Zn$_4$Cu$_3$Ag (P4/mmm) (uniaxial strain ε = +0.75% along [001]) was studied in r2SCAN meta-GGA (remark: doubtful: the k-mesh, or the interpolation on it, may be too coarse), where its shortest distance from Ag to its first shell of neighbours equals 2.672 Å and its mean transverse strain equals -0.318 %. Within r²SCAN+D3(BJ), Hf5S2Se6Te2 (P3m1) (+2.4% biaxial strain in the (0001) plane) is found to have a lattice constant a of 3.846 Å, a lattice constant c of 30.97 Å, a density of 7.054 g/cm³, a mean distance to the nearest neighbour of 2.676 Å, a shortest distance from Te to its first shell of neighbours of 2.878 Å and a longest distance from Te to its first shell of neighbours of 2.888 Å. Within HSE06 hybrid DFT, RuLaBa$_2$O$_6$ (R$\bar{3}$) (uniaxial strain ε = +1.6% along [1$\bar{1}$00]) is found to have a magnetic moment of 0.30 μB/atom. AgAu$_4$Pd (F$\bar{4}$3m) was studied in TPSS, where its density of states within about 0.2 eV of the Fermi level equals 0.333 states/eV per atom. C$_{20}$H$_{12}$N$_4$S$_4$ (C2/c) was studied in DD-RSH-CAM, where its calculated band gap equals 2.53 eV. Within HLE17, ZnHgMgTe$_3$ (Imm2) is found to have an electron effective mass of 0.13 m_e. HfNbMo2S8 (P-6m2) was studied in r²SCAN+D3(BJ), where its density of states within about 0.4 eV of the Fermi level equals 0.269 states/eV per atom. Fe14AlSn (Cmmm) was studied in HSE06 hybrid DFT, where its magnetic moment equals 2.37 μB/atom. Within MN15-L, Hf3SSeTe4 (P3m1) (at 6 GPa) is found to have a density of states within about 0.2 eV of the Fermi level of 0.230 states/eV per atom. AlHf$_2$Si$_2$ (Immm) was studied in SCAN, where its density of states within about 0.2 eV of the Fermi level equals 0.386 states/eV per atom. FeTa$_6$P$_2$ (P$\bar{6}$2m) was studied in HSE06 hybrid DFT, where its elastic constant C33 equals 358.7 GPa, its elastic constant C44 equals 105.2 GPa, its Poisson's ratio (Hill average) equals 0.308, its longitudinal speed of sound in a polycrystal equals 5.177 km/s, its transverse speed of sound in a polycrystal equals 2.727 km/s and its elastic Debye temperature equals 364.0 K. SrCaHf2O6 (Pmn21) was studied in SevenNet-0 (machine-learned potential), where its shear modulus (Hill average) equals 87.57 GPa, its Young's modulus (Hill average) equals 221.5 GPa, its Poisson's ratio (Hill average) equals 0.265, its longitudinal speed of sound in a polycrystal equals 6.171 km/s, its transverse speed of sound in a polycrystal equals 3.491 km/s and its elastic Debye temperature equals 486.4 K. MgPb$_4$Se$_4$Te (R3m) was studied in LAK (remark: doubtful: it includes the strain energy of another functional's geometry), where its formation energy equals -0.67 eV/atom. Pb2Zn3S5 (R3m) (at 1.5 GPa) was studied in optB88-vdW, where its volume equals 24.9 Å³/atom. Pd$_4$W (I4/m) was studied in r2SCAN meta-GGA, where its volume equals 14.9 Å³/atom. Within HSE06+D3, carbon diselenide (CSe$_2$) (P4$_2$/mnm) is found to have a calculated smallest direct gap of 3.281 eV. SnRhTe (P2$_1$/c) was studied in HSE06 hybrid DFT, where its lattice constant a equals 6.676 Å, its lattice constant b equals 6.606 Å, its lattice constant c equals 6.766 Å, its density equals 8.747 g/cm³, its mean distance to the nearest neighbour equals 2.617 Å and its β of the conventional cell equals 117.3 °. MgLi$_2$GeS$_4$ (I$\bar{4}$) was studied in HSE06 hybrid DFT, where its formation energy equals -1.14 eV/atom. Within HSE06 hybrid DFT, CuSbAs$_2$ (I$\bar{4}$2d) (ε$_{biax}$ = -1.5% in the (001) plane) is found to have a density of states within about 0.2 eV of the Fermi level of 0.024 states/eV per atom. ordered Pt$_2$Si$_{0.5}$Ge$_{0.5}$ (Pmn2$_1$) was studied in PET-OMat-S (machine-learned potential), where its bulk modulus equals 165 GPa. Within GGA-PBEsol, Ti$_3$Nb$_2$N$_5$ (P$\bar{6}$m2) (in the unit cell of Nb$_2$Mo$_3$N$_5$) is found to have a density of states within about 0.2 eV of the Fermi level of 0.625 states/eV per atom, a spin polarisation near the Fermi level of -2.12 % and a largest spin moment on one atom of 0.377 μB. Within HSE12, Pb$_3$SnIn$_2$Fe$_6$ (Imm2) (at p = 6 GPa) (remark: not the ground state) is found to have a magnetic moment of 1.36 μB/atom. TiSi2-type Al$_2$Ru (ε$_{biax}$ = +1% in the (001) plane) was studied in r2SCAN meta-GGA, where its energy relative to the unstrained cell equals 3.210 meV/atom and its mean in-plane stress, positive in tension equals 3.652 GPa. Within r2SCAN meta-GGA, BaTl2MoWO8 (R3m) is found to have a hole mass (harmonic mean over directions) of 1.172 m_e.